DFT-PBEsol gives Hf replacing Ti (Hf_Ti) (14-fold site) in hexagonal SnTi2 (P6_3/mmc) (1 in 24) an energy of substitution of -0.01 eV.